formula	symmetry	case	functional	remark	result
Y6ScGaN8	C2/m	-0.5% uniaxial strain along [001]	PBE	-	longest Y–X distance (X = first-shell neighbor) 2.457 angstrom; mean transverse strain ε_trans 0.114 %
YScAlN3	Imm2, orthorhombic	-	MACE-MPA-0+D3(BJ) (machine-learned potential)	-	lowest optical-branch frequency at the BZ center (negative for an imaginary mode) -232.8 cm^-1
ordered Ga0.625Al0.375S	P3m1, trigonal	-	PET-MAD-S 1.6+D3(BJ) (machine-learned potential)	-	C44 9.41 GPa
BaCaSn2O6	P4/mmm, tetragonal	-	HSE06@PBE	-	computed band gap 3.04 eV
Ba2PbSnO6	P4/mmm, tetragonal	-	MACE-MPA-0 (machine-learned potential)	without LO-TO splitting	highest-frequency Γ mode without LO–TO splitting 636 cm^-1
CuMnSb	I-4m2, tetragonal	uniaxial strain ε = -3% along [100]	PBEsol	-	total magnetic moment per atom 0.00 μB/atom
ordered Cd0.5Hg0.5Se	P-4m2, tetragonal	-	PBE	-	modulus of rigidity (Hill average) 13.99 GPa; isotropic Young's modulus in the Voigt–Reuss–Hill (VRH) scheme 37.95 GPa; energy difference ΔE with respect to the Pmn21 phase 0.69 meV atom⁻¹; ν (Hill average) 0.356; longitudinal acoustic velocity (polycrystalline average) 3.122 km/s; polycrystalline shear wave velocity 1.475 km/s
SnWO5	Pm, monoclinic	-	PBE	-	formation energy -1.78 eV per atom